formula, space group, case, functional, result
In3O2F5, "Pnma, No. 62", at 600 K, DFT (r2SCAN), frequency below which heat is carried in 100 nm grains (50%) 71 cm-1; frequency below which heat is carried in 100 nm grains (90%) 235 cm-1
Tl3ZrSb3S8, R-3m, -, r2SCAN+rVV10, nearest neighbours (Zr–S) 2.60 Å; nearest neighbours (Sb–S) 2.73 Å; nearest neighbours (Tl–S) 3.13 Å